DFT results

Ga4AlP5 (R3m), (11-20) surface, 7.7 Å film
functional: LDA
ionisation energy: 5.45 eV

Sn2GeSeTe2 (#156)
functional: HSE06@PBE
calculated bandgap energy: 0.53 eV

W-Mo compound WMo (#65), (100) facet, 11.0 Å film
functional: PBEsol
average nearest-neighbor distance: 2.663 Å
vertical distance between the film's topmost and bottommost nuclei: 9.137 Å
separation of the closest pair of atoms: 2.616 Å

(001) rutile-type ZrO2 surface (#136), 8.1 Å film
functional: PBE
ionisation energy: 5.15 eV

indium gallium nitride InGaN2 (#156), V(N)^{×} defect (next to 1 Ga and 3 In), under +1.5% of biaxial strain in the (0001) plane (on the ordered crystal's own axes), 32-atom cell, from the pure elements
functional: PBEsol
formation enthalpy: 1.77 eV

Mn-Ga-Al-Sn compound Mn2GaAlSn2 (#99), Sn(Ga)^{×} defect, 24-atom cell, from the pure elements
functional: PBEsol
formation enthalpy: 0.80 eV

zinc-blende SiGe (F-43m), (110) surface, 7.8 Å film, hydrogen-capped
functional: PBEsol
conduction band minimum below the vacuum level: 3.40 eV

Rh-Co-Ni-Al compound Rh2CoNi2Al5 (#12), (100) facet, 5.9 Å film
functional: PBEsol
electron work function: 4.26 eV

tin silicide SnSi2 (#139), (110) facet, 11.8 Å film
functional: SCAN
remark: doubtful: it includes the strain energy of another functional's geometry
surface energy γ: 0.52 J/m²

titanium niobium nitride TiNbN2 (#141), (001) facet, 8.6 Å film
functional: optB88-vdW
remark: doubtful: it includes the strain energy of another functional's geometry
surface energy γ: 1.61 J/m²

titanium tin oxide TiSn3O8 (#21), F(i)^{×} defect, 36-atom cell
functional: PBE
largest host-atom relaxation distance: 0.635 Å

rock-salt InN (Fm-3m)
functional: PET-MAD-S 1.6 (machine-learned potential)
speed of sound (longitudinal, polycrystalline): 6.220 km/s
vt (polycrystal): 3.531 km/s
elastic Debye temperature θD: 502.4 K
measured: InN (P63mc): Debye temperature 660 K (calorimetric, fit over narrow temperature range, heat capacity Debye fit)